formula & symmetry & case & method & formation energy [eV/atom] & measured \\
\hline
LiMnPO4·3H2O & P3 & - & r²SCAN+U+rVV10 & -1.67 & - \\
manganese chloride & Pbcn & - & r²SCAN+U+rVV10 & -1.63 & MnCl2 (R-3m): formation enthalpy -482 kJ/mol (298 K) \\
CsPdF4 & P4/mbm & - & r2SCAN meta-GGA & -2.09 & - \\
TlGaTe2 & I4/mcm & - & DFT (PBE) & -0.37 & - \\
TiMn4Cu2Sn & Amm2 & - & r²SCAN+rVV10 & -0.06 & - \\
Cs3TlF6 & R-3c & - & r2SCAN meta-GGA & -2.65 & - \\
SrPd2Hg & P63/mmc & without spin polarization & r2SCAN meta-GGA & -0.55 & - \\
AlO(OH) & R3m & - & r²SCAN+rVV10 & -2.52 & AlO(OH) (boehmite, Cmcm): formation enthalpy -990.4 kJ/mol (298.15 K) \\
LiMnTiO4 & C2/c & - & r²SCAN+U & -2.64 & - \\
hexagonal strontium cobaltite & - & - & r²SCAN+U & -1.93 & - \\
TiSeS & P3m1 & - & HSE06+D3 & -1.37 & - \\
MnMoN2 & Pbcm & - & r2SCAN meta-GGA & -0.64 & - \\